Calculated properties

With r²SCAN ΔSCF on r²SCAN+rVV10 geometries, we obtain for a Si atom (bonded to O and 3 C) of intact adsorbed SiMe3(OMe) on uncovered (111) face of copper (θ = 1.14 nm⁻²) (remark: not checked against measurements) an initial-state part of the Si 2p3/2 shift (relative to Si bonded to O and 3 C in gaseous SiMe3(OMe), after adding the adsorbate-free surface's work function) of 1.34 eV.